Formula, Method, Remark, Result
LaInO3 (100)–Ag (001) interface, r2SCAN+rVV10, this method failed a lab check: a work of adhesion's change between two substrates, work of separation W_sep 1.09 J m⁻²; adhesion energy Wad (capped at twice the metal's surface energy) 1.09 J m⁻²; θc 99.1 °
Au(111) on Al-ended LiAlO2(101) (γ-LiAlO2 structure), r2SCAN+rVV10, this method failed a lab check: a work of adhesion's change between two substrates, work of separation W_sep 0.910 J m⁻²; adhesion energy Wad (capped at twice the metal's surface energy) 0.911 J m⁻²; θc 105 °
body-centered tetragonal In (101) on antifluorite Rh2P (111), r2SCAN+rVV10, -, work of separation W_sep 2.08 J m⁻²; smallest cross-interface atomic separation 2.65 Å; contact potential difference Φ(In) − Φ(Rh2P) -0.725 eV
cubic Ir (110) on bcc Ra (110), r2SCAN+rVV10, -, work of separation W_sep 2.82 J m⁻²; smallest cross-interface atomic separation 3.07 Å; contact potential difference Φ(Ir) − Φ(Ra) 2.93 eV
half-Heusler TmNiSb (110) on tetragonal CuGaSe2 (110), r2SCAN+rVV10, -, work of separation W_sep 1.36 J m⁻²; smallest cross-interface atomic separation 2.27 Å; interface dipole potential -1.05 eV
P4/nmm ZrS(001) on I4/mcm Ni2B(211), r2SCAN+rVV10, -, work of separation W_sep 1.98 J m⁻²; smallest cross-interface atomic separation 2.18 Å; contact potential difference Φ(ZrS) − Φ(Ni2B) -1.94 eV
MAX-phase Ti2AlN (0001) on cubic RbCaF3 (110), r2SCAN+rVV10, this method failed a lab check: work of separation, work of separation W_sep 1.41 J m⁻²
bcc Mo (100) on rhombohedral LaCuO2 (01-12), r2SCAN+rVV10, this method failed a lab check: work of separation, work of separation W_sep 2.21 J m⁻²
Cmc21 ZrGeTe4(010) on I-42m Ag2ZnSnS4(001), r2SCAN+rVV10, -, work of separation W_sep 0.310 J m⁻²; smallest cross-interface atomic separation 2.87 Å; interface dipole potential -0.333 eV
ilmenite-type CaSnO3 (0001) on orthorhombic AlInN2 (010) [wurtzite (10-10)], r2SCAN+rVV10, -, work of separation W_sep 1.08 J m⁻²; smallest cross-interface atomic separation 2.31 Å; interface dipole potential -3.01 eV
Fm-3m LiI(100) on F-43m InP(100), r2SCAN+rVV10, -, work of separation W_sep 0.565 J m⁻²; smallest cross-interface atomic separation 2.62 Å; interface dipole potential -0.0667 eV
"cubic YZn (100) on rhombohedral InSe (0001), coincidence cell 2", r2SCAN+rVV10, this method failed a lab check: work of separation, work of separation W_sep 2.47 J m⁻²
perovskite Ti3AlC (100) on fcc Ag (100), r2SCAN+rVV10, -, work of separation W_sep 2.88 J m⁻²; smallest cross-interface atomic separation 2.83 Å; contact potential difference Φ(Ti3AlC) − Φ(Ag) -0.385 eV
I-42d ZnSiAs2(100) on Cmc21 Ca3Ti2O7(100), r2SCAN+rVV10, -, work of separation W_sep 0.474 J m⁻²; smallest cross-interface atomic separation 1.90 Å; interface dipole potential 3.17 eV
tetragonal TiAl3 (001) on tetragonal AlInAs2 (001) [zincblende (100)], r2SCAN+rVV10, this method failed a lab check: work of separation, work of separation W_sep 1.76 J m⁻²
Fm-3m Al(110) on Pm-3m LaPb3(110), r2SCAN+rVV10, -, work of separation W_sep 1.53 J m⁻²; smallest cross-interface atomic separation 2.81 Å; contact potential difference Φ(Al) − Φ(LaPb3) 0.971 eV
"P-3m1 BaMg2P2(0001) on P63/mmc MoS2(0001), fit 2", r2SCAN+rVV10, -, work of separation W_sep 0.474 J m⁻²; smallest cross-interface atomic separation 2.65 Å; interface dipole potential -0.522 eV
tetragonal Sr2Nb5O9 (001) on hexagonal LaGa2 (10-12), r2SCAN+rVV10, -, work of separation W_sep 2.13 J m⁻²; smallest cross-interface atomic separation 2.42 Å; contact potential difference Φ(Sr2Nb5O9) − Φ(LaGa2) 0.705 eV
"P4/nmm ZrSiS(001) on P4/mmm FePt(100), fit 3", r2SCAN+rVV10, -, work of separation W_sep 1.98 J m⁻²; smallest cross-interface atomic separation 2.31 Å; contact potential difference Φ(ZrSiS) − Φ(FePt) 0.100 eV
"F-43m CuI(110) on Pm-3m BaSnO3(100), fit 3", r2SCAN+rVV10, -, work of separation W_sep 0.589 J m⁻²; smallest cross-interface atomic separation 2.00 Å; interface dipole potential 0.977 eV
monoclinic Mg3P2O8 (011) on ferroelectric orthorhombic ZrO2 (210), r2SCAN+rVV10, -, work of separation W_sep 1.22 J m⁻²; smallest cross-interface atomic separation 1.90 Å; interface dipole potential 0.00938 eV
cubic CaTe (100) on tetragonal AgTcO4 (112), r2SCAN+rVV10, -, work of separation W_sep 0.648 J m⁻²; smallest cross-interface atomic separation 2.31 Å; interface dipole potential -0.964 eV
4H SiC (10-10) on orthorhombic InBr (010), r2SCAN+rVV10, -, work of separation W_sep 1.15 J m⁻²; smallest cross-interface atomic separation 2.28 Å; interface dipole potential 0.993 eV
cubic TlBr (110) on cubic CdS (110), r2SCAN+rVV10, -, work of separation W_sep 0.598 J m⁻²; smallest cross-interface atomic separation 2.79 Å; interface dipole potential -0.975 eV